DFT results

PBE+U run on AuNiF3 in R-3 finished: a-axis lattice constant = 5.168 angstrom, c-axis length = 18.32 angstrom